Calculated properties

| Crystal | Symmetry | System | Functional | Remark | Result |
|---|---|---|---|---|---|
| 4H-SiC | - | Si_C–C_Si center, minimum-energy configuration at every charge state | r²SCAN | not checked against measurements | (+/0) charge transition level above the VBM 0.21 eV; pressure coefficient of ε(+1/0) − E_V 5 meV/GPa; pressure coefficient of the depth of the (+1/0) charge transition level below the conduction band edge -3 meV/GPa |
| wurtzite GaN | P6_3mc | Zn_Ga–Mn_Ga center, minimum-energy configuration at every charge state | r²SCAN | not checked against measurements | (0/-) charge transition level above the VBM 1.26 eV; pressure coefficient of ε(0/-1) − E_V 12 meV/GPa; pressure coefficient of the depth of the (0/-1) charge transition level below the conduction band edge 23 meV/GPa |